When BiRhTi4Sn14O40 (P1) is calculated with r²SCANh, the formation energy is -2.0 eV/atom.
We ran r²SCAN+rVV10 on β-SeSn and found that its formation energy is -0.5 eV/atom. In the lab, SeSn (Cmcm) shows a formation enthalpy of -94.5 kJ/mol (β, 298 K).